First-principles data

Formula & Method & Remark & Result \\
\hline
bilayer with MoSTe on top of MoSSe & HSE06 with r2SCAN's spin-orbit shift & - & calculated E$_g$(MoSSe) 1.938 eV; calculated E$_g$(MoSTe) 1.490 eV \\
crystalline NbC/a-HfO$_2$, with 7 interfacial O atoms per nm² & r2SCAN with HSE06 band edges & a learned potential made the glass; doubtful & hole barrier height 3.673 eV \\